DFT results

IrAsSe in Pca21 | r²SCAN shifted to the HSE06 gap | refractive index at long wavelengths 3.67 | electronic permittivity 13.5 | refractive index at 589 nm 4.17 | birefringence at long wavelengths 0.014 | birefringence at 589 nm 0.029 | onset of direct absorption at 1 per μm 2.67 eV
CaTi4O8 in C2/m | r²SCAN+U shifted to the HSE06 gap | refractive index at long wavelengths 2.24 | electronic permittivity 5.01 | refractive index at 589 nm 2.12 | birefringence at long wavelengths 0.580 | birefringence at 589 nm 0.447 | onset of direct absorption at 1 per μm 1.53 eV